According to HSE12, Pd3Au3Cu2 (100) [Immm] (thickness t = 5.9 Å) has a work function of 4.93 eV.